Q: What does WC give for ordered Ge₀.₂₅Si₀.₇₅O₂ in P321, #150 (P321 ordering, 50% unlike pairs) (remark: doubtful: it includes the strain energy of another functional's geometry)?
A: The ΔE vs. P3 order is 0.096 meV atom⁻¹.